Calculated properties

## amorphous In-Ga-Zn-O (In:Ga:Zn = 10:1:1), In atom (with a share of the trapped electrons; neighbours O at 2.06, 2.15, 2.30 and 2.40 Å; H at 1.75 Å; nearest metal Ga at 3.24 Å; 1.75 Å from the defect) at an O vacancy holding one H (charge -1; as H on metal; the missing O was bonded to 3 In; nearest metals Ga at 1.6 Å, In at 2.1 Å, In at 2.1 Å, In at 2.2 Å and In at 3.9 Å)
HSE06 on r2SCAN geometries results
remark: such values missed their lab check, which had only other elements; a learned potential made the glass; it may ionize in a larger cell; metals trap two of the electrons, and in HSE06 such forms are almost never as stable as charge +1
quadrupole coupling C_Q of ¹¹⁵In: -503 MHz
field-gradient asymmetry η: 0.29